DFT results

When Pd$_{8}$Si (C2/m, No. 12) is calculated with r²SCAN (remark: the magnetic order is undecided), the net magnetic moment is 0.1 μB/atom.
We ran the RPA on formation and cohesion (on r²SCAN's orbitals) on hexagonal InSc$_{3}$ and found that its cohesive energy by the RPA is 3.84 eV per atom.
We ran r²SCAN on As$_{4}$BaHg$_{2}$Mn$_{4}$Sr$_{2}$ (Cmmm, No. 65) and found that its density is 6.42 g/cm³, its cohesive energy is 3.21 eV/atom and its states at Fermi level is 0.26 per eV per atom.
When ScSi$_{3}$Y$_{3}$ (Pnma, No. 62) is calculated with r²SCAN (remark: the magnetic order is undecided), the largest atomic moment is 0.12 μB, the magnetisation is 0.07 T, the size of the spin polarisation at Fermi level is 14 % and the lead of parallel spins over the best other order is 2 meV per magnetic atom.
We ran r²SCAN on Au$_{6}$NiPd$_{3}$ (C2/m, No. 12) (remark: the magnetic order is undecided) and found that its net magnetic moment is 0.0 μB/atom.
When B$_{2}$CS$_{2}$Si (R-3m, No. 166) is calculated with the RPA on formation and cohesion (on r²SCAN's orbitals), the cohesive energy by the RPA is 5.15 eV per atom and the formation energy by the RPA is -0.44 eV per atom.
We ran r²SCAN on Cu$_{2}$GaMn$_{6}$ (I4/mmm, No. 139) and found that its bulk modulus is 99 GPa.
When HfMg$_{4}$N$_{4}$ (P-1, No. 2) is calculated with r²SCAN, the formation energy is -1.1 eV/atom.